First-principles data

Within rev-vdW-DF2, BaSrCd2Bi2H2 (space group P4mm) (1 + 1 superlattice) (remark: doubtful) is found to have an absorption index k at 589 nm of 2.197.